Computed values

Crystal, System, Method, Remark, Initial-state O 1s binding-energy shift (relative to its element's mean in the defect-free film) [eV], Initial-state O 1s binding-energy shift (relative to the same atom without the defect) [eV]
InGaZnO4 with an amorphous structure, "O atom (bonded to 2 Ga and 2 Zn; 3.61 Å from the defect) at interstitial H (charge -1; as a hydroxyl; nearest metals Ga at 2.3 Å, Ga at 2.4 Å, Ga at 2.7 Å, Zn at 2.7 Å and Zn at 2.7 Å)", r²SCAN, "not checked against measurements; a learned potential made the glass; the structure isn't a minimum in HSE06; it may ionize in a larger cell; metals trap two of the electrons, and in HSE06 such forms are almost never as stable as charge +1; includes a lasting rearrangement of the glass; without the cell's charged background, about 0.2 eV higher per unit of positive charge; with the core hole its sign may differ", 0.44, 0.44